[DFT (r2SCAN)] CoFeHfSi2 in I-4m2: C_abs/V of a small sphere in water (400–700 nm) = 15 μm²/μm³, C_abs/V of a small sphere in water (700–1350 nm) = 7.0 μm²/μm³
[r²SCAN+rVV10] C18H12N2O4 in P-1: minimum carbon–hydrogen bond distance d_min = 1.08 Å, minimum carbon–nitrogen bond distance d_min = 1.15 Å, minimum carbon–oxygen bond distance d_min = 1.21 Å, dNN(C–C) = 1.39 Å